Simulation summary

CAM-B3LYP run on monoclinic Ca2Cd3Se4Te [Cm] finished: computed VBM–CBM gap = 3.73 eV
DFT-HSE06 run on V4B2SnGe [P-6m2] finished: computed VBM–CBM gap = 0.00 eV
DFT-r2SCAN run on rhombohedral Ba2AuO2F [R-3m] finished: computed VBM–CBM gap = 2.53 eV
DFT (LDA) run on hexagonal Sc2TiB6 [P6/mmm] finished: computed VBM–CBM gap = 0.00 eV
r2SCAN+SOC run on CaLa2Zn [P4/mmm], -1.6% biaxial strain in the (100) plane finished: computed VBM–CBM gap = 0.00 eV
DD-r2SCANH run on rhombohedral InGa3P2As2 [R3m], +3.38% shear strain between [0001] and [1-100] finished: computed VBM–CBM gap = 1.04 eV
HSE12s run on cubic Pd7Ag [Fm-3m] finished: computed VBM–CBM gap = 0.00 eV
HISS run on orthorhombic GaIn4P2As3 [Imm2], +1% biaxial strain in the (001) plane finished: computed VBM–CBM gap = 1.24 eV